Computed values

The initial uptake of Mo(CO)6 after the inhibitor hexafluoroacetylacetone (enol) (100 Pa; a full layer wherever it stays) on clean Mo(110) surface versus an a-SiO2 surface with 4.1 OH groups per nm² (precursor supplied at 10 Pa) was studied in transition-state theory on optB88-vdW//r2SCAN+rVV10 (no better than guessing on published processes) (remark: r2SCAN+rVV10 missed its lab check on sticking probabilities; first steps on ideal surfaces, not a film's selectivity; one patch of a glass that a learned potential made; the slab has a lower form; this approach missed its lab check on selectivity; uptake on Mo(110) is rough), where its log10[uptake rate on Mo(110) / uptake rate on SiO2] at 150 °C equals -32.6, its log10[uptake rate on Mo(110) / uptake rate on SiO2] at 250 °C equals -26.7 and its log10[uptake rate on Mo(110) / uptake rate on SiO2] at 350 °C equals -22.7.